First-principles data

| compound | symmetry | method | remark | E_mix (ref. ZrSi3O8 and ZrSn3O8, both Fmm2) [meV atom⁻¹] |
|---|---|---|---|---|
| O8SiSn2Zr | Cm, #8 | r2SCAN | doubtful: it includes the strain energy of another functional's geometry | 8.805 |